{"formula": "yttrium palladium copper arsenide (Y2Pd4CuAs3)", "sg": "P-4m2", "xc": "DFT-r2SCAN", "resistivity times mean free path along worst axis [×10⁻¹⁶ Ω m²]": 29.9}
{"formula": "Ta-Pd-Pt compound TaPdPt4", "sg": "C2/m", "xc": "DFT-r2SCAN", "resistivity times mean free path along worst axis [×10⁻¹⁶ Ω m²]": 15.7}
{"formula": "Hf-Ti-Bi compound HfTi4Bi4", "sg": "I4/m", "xc": "DFT-r2SCAN", "resistivity times mean free path along worst axis [×10⁻¹⁶ Ω m²]": 69.9, "spin polarisation of current [%]": -29}
{"formula": "LaB2C", "sg": "Pbam", "xc": "DFT-r2SCAN", "resistivity times mean free path along worst axis [×10⁻¹⁶ Ω m²]": 30.8}
{"formula": "ruthenium tantalum germanide (Ru2TaGe)", "sg": "I4/mmm", "xc": "DFT-r2SCAN", "resistivity times mean free path along worst axis [×10⁻¹⁶ Ω m²]": 63.7}
{"formula": "Sr2Rh4Sn3As", "sg": "P-4m2", "xc": "DFT-r2SCAN", "resistivity times mean free path along worst axis [×10⁻¹⁶ Ω m²]": 54.3}
{"formula": "Hf3AlCN", "sg": "P-3m1", "xc": "DFT-r2SCAN", "resistivity times mean free path along worst axis [×10⁻¹⁶ Ω m²]": 52.9}
{"formula": "lanthanum yttrium germanide (LaYGe3)", "sg": "Cmcm", "xc": "DFT-r2SCAN", "resistivity times mean free path along worst axis [×10⁻¹⁶ Ω m²]": 29.3}
{"formula": "LaZnSn", "sg": "P63/mmc", "xc": "DFT-r2SCAN", "resistivity times mean free path along worst axis [×10⁻¹⁶ Ω m²]": 136}
{"formula": "La2Ni3PtGe4", "sg": "P-4m2", "xc": "DFT-r2SCAN", "resistivity times mean free path along worst axis [×10⁻¹⁶ Ω m²]": 22.4, "spin polarisation of current [%]": 19}
{"formula": "lanthanum yttrium phosphide (LaY4P5)", "sg": "Immm", "xc": "DFT-r2SCAN", "resistivity times mean free path along worst axis [×10⁻¹⁶ Ω m²]": 153}
{"formula": "CoNi2Cu2", "sg": "P-3m1", "xc": "DFT-r2SCAN", "resistivity times mean free path along worst axis [×10⁻¹⁶ Ω m²]": 9.84, "spin polarisation of current [%]": 39}
{"formula": "Ba-Rh-In compound Ba2Rh2In", "sg": "C2/c", "xc": "DFT-r2SCAN", "resistivity times mean free path along worst axis [×10⁻¹⁶ Ω m²]": 46.6}
{"formula": "Co-Ni-Rh compound Co2Ni3Rh2", "sg": "C2/m", "xc": "DFT-r2SCAN", "resistivity times mean free path along worst axis [×10⁻¹⁶ Ω m²]": 10.4, "spin polarisation of current [%]": 24}
{"formula": "Ru (elemental ruthenium)", "sg": "P63/mmc", "xc": "DFT-r2SCAN", "resistivity times mean free path along worst axis [×10⁻¹⁶ Ω m²]": 4.68}
{"formula": "Zr-Rh compound Zr3Rh2", "sg": "P4/mmm", "xc": "DFT-r2SCAN", "resistivity times mean free path along worst axis [×10⁻¹⁶ Ω m²]": 23.7}